Crystal & Symmetry & Case & Theory & Remark & Result \\
\hline
m-HfO$_2$ & - & Ni at an interstitial site (Ni$_{\mathrm{i}}$), total spin moment of 0 μB in the +2 charge state and 1 μB in the +1 charge state & HISS + one-dimensional multiphonon theory with HSE06 coupling & a lower electronic state was found; other routes probably dominate; depends on where the coupling is taken; such values missed their lab check badly, and real capture can be far faster & electron capture cross-section σ$_n$ at room temperature via direct multiphonon emission, defect charge q = +2 before capture 2.3e-23 cm² \\
4H-SiC & - & H at an interstitial site next to O at an interstitial site (H$_{\mathrm{i}}$–O$_{\mathrm{i}}$), total magnetization (μB): 1 for q = 0, 0 for q = -1, metastable minimum for q = -1 & HSE06 + one-dimensional multiphonon theory & one charge is never the lowest (negative U); one charge would lose its carrier to a band; such values missed their lab check badly, and real capture can be far faster & electron capture cross-section σ$_n$ at room temperature via direct multiphonon emission, defect charge q = 0 before capture 5.8e-17 cm²; electron capture cross-section σ$_n$ at 150 K via direct multiphonon emission, defect charge q = 0 before capture 1.3e-18 cm²; electron capture cross-section σ$_n$ at 450 K via direct multiphonon emission, defect charge q = 0 before capture 2.5e-16 cm²; direct multiphonon electron capture coefficient at room temperature for the defect in charge state 0 1.1e-09 cm³/s; activation energy of the electron capture cross-section near 300 K, charge state 0 0.11 eV \\
diamond cubic Si & Fd-3m & Au on Si's site next to interstitial vanadium (V, which isn't a vacancy), net spin 1 μB at charge +1 and 2 μB at charge 0 & HSE06 + one-dimensional multiphonon theory & may be a broken-symmetry spin state; from an extrapolated curve; other routes probably dominate; such values missed their lab check badly, and real capture can be far faster & direct MPE hole capture cross section at room temperature (initial charge 0) 5.5e-16 cm²; direct MPE hole capture cross section at 150 K (initial charge 0) 1.3e-16 cm²; direct MPE hole capture cross section at 450 K (initial charge 0) 1.1e-15 cm²; direct multiphonon hole capture coefficient at room temperature for the defect in charge state 0 8.6e-09 cm³/s; activation energy of the hole capture cross section near 300 K for charge state 0 0.05 eV \\
β-Si$_3$N$_4$ & - & Si vacancy defect next to H at an interstitial site (Vac$_{\mathrm{Si}}$–H$_{\mathrm{i}}$), total magnetization (μB): 0 for q = -1, 1 for q = -2, metastable minimum for q = -2 & r2SCAN + one-dimensional multiphonon theory with HSE06 coupling & one charge is never the lowest (negative U); one vibration describes it poorly; from an extrapolated curve; near or past the s-wave limit, so it only shows fast capture; such values missed their lab check badly, and real capture can be far faster & direct MPE hole capture cross section at room temperature (initial charge -2) 2.2e-13 cm² \\
monoclinic ZrO2 & P21/c & Tc on Zr's site, net spin 0 μB at charge +3 and 1 μB at charge +2 & r2SCAN + one-dimensional multiphonon theory with HSE06 coupling & the host also self-traps holes; other routes probably dominate; the repulsion is overstated; such values missed their lab check badly, and real capture can be far faster & direct MPE hole capture cross section at room temperature (initial charge +2) 6.8e-23 cm² \\
HfZrO4 & Pc & Sb on Hf's site, net spin 0 μB at charge +1 and 1 μB at charge 0 & HISS + one-dimensional multiphonon theory with HSE06 coupling & one charge is never the lowest (negative U); from an extrapolated curve; other routes probably dominate; such values missed their lab check badly, and real capture can be far faster & electron capture cross-section σ$_n$ at room temperature via direct multiphonon emission, defect charge q = +1 before capture 2.3e-14 cm² \\
α-Al2O3 & R-3c & C on O's site, net spin 1 μB at charge +3 and 0 μB at charge +2 & DD-r2SCAN + one-dimensional multiphonon theory with HSE06 coupling & it has rearranged away from the named sites; the repulsion is overstated; such values missed their lab check badly, and real capture can be far faster & direct MPE hole capture cross section at room temperature (initial charge +2) 5e-24 cm² \\
wurtzite GaN & - & Ta at an interstitial site (Ta$_{\mathrm{i}}$), total spin moment of 0 μB in the +3 charge state and 1 μB in the +2 charge state & r2SCAN + one-dimensional multiphonon theory with HSE06 coupling & the same atoms are lower as another defect; from an extrapolated curve; other routes probably dominate; depends on where the coupling is taken; such values missed their lab check badly, and real capture can be far faster & electron capture cross-section σ$_n$ at room temperature via direct multiphonon emission, defect charge q = +3 before capture 1.8e-16 cm² \\